DFT results

Na(110)/BaSiO3(001) interface by r²SCAN+rVV10 (remark: this method failed a lab check: work of separation) → work of separation per unit area 0.398 J m⁻²
Sc2Se3(001)/SnTe(110) stack by r²SCAN+rVV10 with HSE06 band edges → VBO (Sc2Se3 relative to SnTe) -0.828 eV, CBO (Sc2Se3 relative to SnTe) 0.166 eV
Mo3Al2C(100)/AuSn4(010) interface by r²SCAN+rVV10 → work of separation per unit area 2.41 J m⁻², shortest nearest-neighbour distance across the interface 2.44 angstrom, contact potential -0.0270 eV
Pm-3m CsBr(100) on Pm-3m SrTiO3(100) by r²SCAN+rVV10 with HSE06 band edges → VBO (CsBr relative to SrTiO3) -0.590 eV, CBO (CsBr relative to SrTiO3) 1.64 eV
GaAs/Al0.9375Ga0.0625As0.875Sb0.125 on GaAs(001) by HSE06+SOC → CBO (Al0.9375Ga0.0625As0.875Sb0.125 relative to GaAs) 0.0562 eV, computed energy gap of GaAs 1.30 eV, computed energy gap of Al0.9375Ga0.0625As0.875Sb0.125 1.59 eV
GaSb0.0625As0.9375/Ge heterojunction (substrate: Ge(110)) by HSE06+SOC → VBO (GaSb0.0625As0.9375 relative to Ge) -0.463 eV, computed energy gap of GaSb0.0625As0.9375 1.15 eV, computed energy gap of Ge 0.716 eV
Ga(001)/CaF2(111) by r²SCAN+rVV10 with HSE06 band edges (remark: this method failed a lab check: a barrier's change between two metals on one substrate) → electron injection barrier 3.39 eV, hole injection barrier 6.10 eV
NbAs(001)/BaNiO3(11-20) by r²SCAN+rVV10 with HSE06 band edges (remark: this method failed a lab check: a barrier's change between two metals on one substrate) → electron injection barrier 0.384 eV, hole injection barrier 2.81 eV